First-principles data

rev-vdW-DF2 predicts that CH3CHCH* → CH3CCH* + H* on the Si-terminated TaSi2(10-12) surface (remark: not checked against measurements) has a reaction energy at infinite separation of the adsorbed species of -0.05 eV. DD-PBE0 on HSE06 geometries predicts that a magnesium–nitrogen defect pair (Mg_Si–N_O) in quartz (SiO2) (space group P3221) (charge +1, spin 1, about C1 symmetry, nucleus: Si with 3 O at 1.59 to 1.60 Å and 1 N at 1.93 Å, 1.93 Å from the atom with the most spin) has a Voronoi spin population of the atom of 0.034 electrons. rev-vdW-DF2//r2SCAN+rVV10 gives the reaction SiH2Cl* → SiH2* + Cl* (decomposition of an adsorbed fragment; the group's Cl moves to a surface Si atom that is three or more bonds from its site, and its Si atom bonds to a surface Si atom that is two bonds from its site) at the two atoms of one dimer (Si-SiH2Cl and Si-Cl) on otherwise adsorbate-free Si(001) 2×1 surface with one Ge atom in the subsurface directly under the adsorption site (periodic surface cell, 2.36 nm²) (remark: r2SCAN+rVV10 missed its lab check on barriers; a state with two lone dangling bonds may have a lower, spin-polarized form) an Ea of 0.54 eV and a reverse activation energy of 0.96 eV. harmonic transition-state theory on RPBE//rev-vdW-DF2 gives CH2CHC(O)CHCHCHC(a) → CH2CHC(O)CHCCHC(a) + H(a) on the Ni(111) facet (remark: close to its periodic image, so may depend on the cell's size) a log₁₀ of the forward rate constant kf (s⁻¹) at 200 °C of 5.3, a log₁₀ of the forward rate constant kf (s⁻¹) at 300 °C of 6.7 and a log₁₀ of the forward rate constant kf (s⁻¹) at 400 °C of 7.7.